When C_i in zinc-blende gallium(III) arsenide (space group F-43m) (charge +1, spin 1/2, about C2v symmetry, nucleus: As with 4 Ga at 2.43 to 2.46 Å, 5.55 Å from the atom with the most spin, mean of 4 alike) is calculated with PBEsol on HSE06 geometries, the arsenic-75 quadrupolar coupling constant CQ is 5.20 MHz and the Voronoi atomic spin population ρ is 0.014 electrons. When As on Si's site next to interstitial F in alpha-quartz SiO2 (space group P3221) (charge -1, spin 1/2, about C1 symmetry, nucleus: As with 4 O at 1.77 to 1.86 Å and 1 F at 1.84 Å, part of the defect and with the most spin) is calculated with DD-PBE0 on HSE06 geometries (remark: this charge is never the stable one), the arsenic-75 quadrupolar coupling constant CQ is -86.1 MHz and the Voronoi atomic spin population ρ is 0.444 electrons.